Calculated properties

[rev-vdW-DF2 on r2SCAN+rVV10 geometries] amorphous WO3, one H2 molecule (remark: not checked against measurements; a learned potential made the glass; its cells are open ones, with large voids; in some cells a structure isn't fully relaxed): median over 3 cells of the minimum solution energy (relative to the free gas, negative if bound) = -0.11 eV